Calculated properties

Compound, Theory, Remark, Reaction energy (each species adsorbed separately) [eV]
Al(CH3)3Cl(a) → Al(CH3)2Cl(a) + CH3(a) on the molybdenum (111) surface, rev-vdW-DF2, this method puts whole depositions too far uphill, -1.49
elementary step BHOC(CF3)(CHC(CF3)(O))* → BOC(CF3)(CHC(CF3)(O))* + H* over the Cu(111) slab, RPBE//rev-vdW-DF2, not checked against measurements, -0.78